We ran r²SCAN on a threefold-coordinated Si atom (Si_3≡Si•) near the interface of HfO2/SiO2 on Si(001) (0.7 Å into the Si from interface 4, the lower (001) face of Si against SiO2, Fermi level at the VBM of Si, against H2 molecules) (remark: one site in one model; not checked against measurements) and found that its formation energy of the charge state 0 defect from the hydrogen-passivated site is 0.99 eV and its formation energy of the charge state -1 defect from the hydrogen-passivated site is 1.52 eV.
When a Si dangling bond (backed by three Si, a model of the Pb1 centre) near the interface of Si(001) covered by nitrided SiO2 (Si side, 0.6 Å from interface 2, Fermi level at the top of the Si valence band, w.r.t. H2 molecules) is calculated with HSE (remark: one site in one model; not checked against measurements), the formation energy of the charge state +1 defect from the hydrogen-passivated site is 1.36 eV, the formation energy of the charge state 0 defect from the hydrogen-passivated site is 1.24 eV and the formation energy of the charge state -1 defect from the hydrogen-passivated site is 2.12 eV.
When an N dangling bond (backed by two Si) near the interface of SiO2 on Si3N4 (model 2) (5.1 Å into the amorphous Si3N4 from interface 1, Fermi level at the VBM of amorphous Si3N4, against H2 molecules) is calculated with r²SCAN (remark: one site in one model; not checked against measurements), the formation energy of the charge state 0 defect from the hydrogen-passivated site is 2.51 eV and the formation energy of the charge state -1 defect from the hydrogen-passivated site is 3.03 eV.
When a C dangling bond (backed by three Si) near the interface of SiO2 on the polar faces of 4H-SiC (model 4) (0.9 Å into the 4H-SiC from interface 2, the C face, (000-1), of 4H-SiC against SiO2, Fermi level at the VBM of 4H-SiC, against H2 molecules) is calculated with HSE (remark: one site in one model; not checked against measurements), the formation energy of the charge state +1 defect from the hydrogen-passivated site is 2.54 eV, the formation energy of the charge state 0 defect from the hydrogen-passivated site is 2.19 eV and the formation energy of the charge state -1 defect from the hydrogen-passivated site is 3.73 eV.